| compound | symmetry | case | method | remark | result |
|---|---|---|---|---|---|
| defect chalcopyrite mercury thiogallate | - | uniaxial strain ε = -1% along [001] | CHGNet 0.3.0 (machine-learned potential) | - | strain-induced change in total energy 0.101 meV/atom; σ (uniaxial, tension positive) -0.157 GPa |
| Au₂PdInSn₄ | #10 | +1.5% (001) biaxial strain, out-of-plane dimension fixed | SevenNet-l3i5 (machine-learned potential) | - | strain-induced change in total energy 4.097 meV/atom; average in-plane stress (tensile positive) 1.708 GPa |
| B2 potassium iodide | - | ε_biax = +0.8% in the (110) plane | PET-OMAD-S+D3(BJ) (machine-learned potential) | - | strain-induced change in total energy 0.452 meV/atom; average in-plane stress (tensile positive) 0.250 GPa |
| NaLiNb₂O₆ | #146 | ε_biax = +1.5% in the (112̄0) plane | PET-OMat-S (machine-learned potential) | - | strain-induced change in total energy 2.010 meV/atom; average in-plane stress (tensile positive) 1.620 GPa |
| boron nitride | #42 | ε_biax = +0.75% in the (010) plane | LDA | - | strain-induced change in total energy 3.362 meV/atom; average in-plane stress (tensile positive) 7.970 GPa |
| Ag2Se | P212121 | +1.5% biaxial strain in the (001) plane | r2SCAN | - | strain-induced change in total energy 1.565 meV/atom; average in-plane stress (tensile positive) 0.849 GPa |
| Cd₂SeTe | #115 | +3% (001) biaxial strain, out-of-plane dimension fixed | optB88-vdW | - | strain-induced change in total energy 15.03 meV/atom; average in-plane stress (tensile positive) 2.277 GPa |
| Ga₆N₅P | #8 | +3% (001) biaxial strain, out-of-plane dimension fixed | PET-MAD-S 1.6 (machine-learned potential) | - | strain-induced change in total energy 24.53 meV/atom; average in-plane stress (tensile positive) 9.783 GPa |
| H₄NF Ih | - | ε_biax = +0.5% in the (0001) plane | PET-OMat-S (machine-learned potential) | - | strain-induced change in total energy 0.058 meV/atom; average in-plane stress (tensile positive) 0.188 GPa |
| H₁₂CuSnN₂O₆ | #2 | ε_biax = +1.5% in the (100) plane | PET-OMat-S+D3(BJ) (machine-learned potential) | - | strain-induced change in total energy 0.837 meV/atom; average in-plane stress (tensile positive) 1.143 GPa |
| Ge₃Si | #115 | uniaxial strain ε = +2% along [001] | GFN1-xTB (tight binding) | - | strain-induced change in total energy 2.168 meV/atom; σ (uniaxial, tension positive) 1.488 GPa |
| CoNi₃Si₈ | #65 | uniaxial strain ε = +1% along [001] | CHGNet 0.3.0 (machine-learned potential) | - | strain-induced change in total energy 0.216 meV/atom; σ (uniaxial, tension positive) 0.067 GPa |
| Ga₃AlN₂P₂ | #156 | ε_biax = +2% in the (112̄0) plane | PET-OMat-S (machine-learned potential) | - | strain-induced change in total energy 8.218 meV/atom; average in-plane stress (tensile positive) 3.968 GPa |
| Cd₆SSe₂Te₃ | #8 | ε_biax = -0.75% in the (001) plane | PET-OMAD-S (machine-learned potential) | - | strain-induced change in total energy 0.591 meV/atom; average in-plane stress (tensile positive) -0.421 GPa |
| In₃Al₂As₅ | #8 | ε_biax = +1.5% in the (001) plane | r2SCAN | - | strain-induced change in total energy 3.907 meV/atom; average in-plane stress (tensile positive) 1.604 GPa |
| GeSi4 | R3m | -1% biaxial strain in the (10-10) plane | PET-OMAD-S (machine-learned potential) | - | strain-induced change in total energy 2.132 meV/atom; average in-plane stress (tensile positive) -1.702 GPa |
| AlB₃N₄ | #215 | uniaxial strain ε = +4.5% along [111] | PBE | - | strain-induced change in total energy 25.58 meV/atom; σ (uniaxial, tension positive) 24.28 GPa |
| Ca₆N₂SbAs | #225 | ε_biax = -2.4% in the (110) plane | PET-OMat-S (machine-learned potential) | - | strain-induced change in total energy 12.09 meV/atom; average in-plane stress (tensile positive) -3.745 GPa |
| NaMgAs | P4/nmm | -2.4% biaxial strain in the (001) plane | SevenNet-0+D3(BJ) (machine-learned potential) | - | strain-induced change in total energy 5.027 meV/atom; average in-plane stress (tensile positive) -1.643 GPa |
| BaPbHfZrO6 | Pmmm | -2% uniaxial strain along [010] | r2SCAN | - | strain-induced change in total energy 4.304 meV/atom; σ (uniaxial, tension positive) -4.764 GPa |
| Hf₃TiC₄ | #65 | [010]–[100] shear strain: +3% | PET-MAD-S 1.6 (machine-learned potential) | - | strain-induced change in total energy 5.492 meV/atom; shear stress 4.943 GPa |
| aluminum trichloride | #12 | uniaxial strain ε = +0.5% along [010] | PBE+D3(BJ) | - | strain-induced change in total energy 0.095 meV/atom; σ (uniaxial, tension positive) 0.332 GPa |
| manganese chromite | #109 | ε_biax = +3% in the (100) plane | PBEsol | doubtful | strain-induced change in total energy 14.46 meV/atom |
| RuCoNiSi₆ | #156 | ε_biax = +3% in the (0001) plane | PET-OMat-S (machine-learned potential) | - | strain-induced change in total energy 14.10 meV/atom; average in-plane stress (tensile positive) 5.750 GPa |
| CdHgSTe | #25 | ε_biax = -0.5% in the (001) plane | Stillinger-Weber (force field) | - | strain-induced change in total energy 0.266 meV/atom; average in-plane stress (tensile positive) -0.285 GPa |
| FeB-type TiSi | Pnma | -1% uniaxial strain along [010] | PET-OMat-S (machine-learned potential) | - | strain-induced change in total energy 0.917 meV/atom; σ (uniaxial, tension positive) -1.903 GPa |
| Fe₃NiB₄ | #44 | ε_biax = +2.4% in the (010) plane | SevenNet-l3i5 (machine-learned potential) | - | strain-induced change in total energy 6.432 meV/atom; average in-plane stress (tensile positive) 5.001 GPa |
| CoAgAl2 | P4/mmm | -3% biaxial strain in the (001) plane | PET-OMat-S (machine-learned potential) | - | strain-induced change in total energy 10.93 meV/atom; average in-plane stress (tensile positive) -3.675 GPa |
| In₃Ga₂AlN₆ | #156 | [112̄0]–[11̄00] shear strain: +1.5% | PBEsol | - | strain-induced change in total energy 0.681 meV/atom; shear stress 1.101 GPa |
| Si₅Ge₃ | #215 | ε_biax = -2% in the (110) plane | GFN1-xTB (tight binding) | - | strain-induced change in total energy 8.965 meV/atom; average in-plane stress (tensile positive) -3.152 GPa |
| β-tin(IV) nitride | - | ε_biax = +2% in the (0001) plane | PBEsol | - | strain-induced change in total energy 8.565 meV/atom; average in-plane stress (tensile positive) 4.087 GPa |
| Ge3Si7 | Cm | -1.2% uniaxial strain along [100] | GFN1-xTB (tight binding) | - | strain-induced change in total energy 1.252 meV/atom; σ (uniaxial, tension positive) -1.475 GPa |